First-principles data

[rev-vdW-DF2] hafnium sulfide (HfS2), isolated sheet: ionisation energy = 6.64 eV
[SCAN] lithium boride (LiB) (P63/mmc), applied [0001]–[1-100] shear of +4.5%: electronic DOS in a window of about ±0.2 eV centered on the Fermi energy = 0.134 states/eV per atom, elastic strain energy = 0.548 meV/atom, shear stress τ = 0.352 GPa
[DFT-LDA] NbSeTe (P-3m1), lattice fixed to that of MoSeTe: electronic DOS in a window of about ±0.2 eV centered on the Fermi energy = 1.181 states/eV per atom
[DFT (PBEsol)] Al2AsSb (F-43m), biaxially strained by -0.5% in the (001) plane: average volume per atom = 25.9 Å³/atom
[rev-vdW-DF2] Cr2PBr2I (Pmm2), nonmagnetic calculation: average volume per atom = 21.3 Å³/atom
[DFT (PBEsol)] barium aluminum titanium oxide (Ba3Al2TiO8) (Cm): length of lattice vector a = 14.21 Å, b-axis lattice constant = 3.808 Å, unit cell dimension c = 7.825 Å, density ρ = 5.275 g cm⁻³, average nearest-neighbour interatomic distance = 1.971 Å, lattice parameter β (conventional cell) = 107.5 deg
[WC] cubic CsPbF3 (Pm-3m): electron effective mass = 0.41 m0
[DFT (r2SCAN)] tantalum niobium nitride (Ta3NbN4) (P3m1): length of lattice vector a = 3.148 Å, unit cell dimension c = 12.15 Å, density ρ = 11.02 g cm⁻³, average nearest-neighbour interatomic distance = 1.970 Å
[DFT (PBEsol)] B1 SrSe: shear modulus (VRH average) = 29.15 GPa, Young's modulus (Voigt–Reuss–Hill average) = 72.01 GPa, elastic stiffness constant C11 = 106.5 GPa, elastic stiffness constant C12 = 14.66 GPa, elastic stiffness constant C44 = 21.32 GPa
[DFT (PBEsol)] AlGeSiO6 (P2), biaxially strained by +1.6% in the (001) plane: electronic DOS in a window of about ±0.2 eV centered on the Fermi energy = 0.744 states/eV per atom
[PET-OMat-S (machine-learned potential)] Ni4AgCuSn2 intermetallic (R-3m) (remark: without LO-TO splitting): highest-frequency Γ mode without LO–TO splitting = 216 cm^-1
[MEAM (force field)] L12 TiPt3 (Pm-3m), +2.4% biaxial strain in the (001) plane, other dimensions held (remark: without LO-TO splitting): highest-frequency Γ mode without LO–TO splitting = 280 cm^-1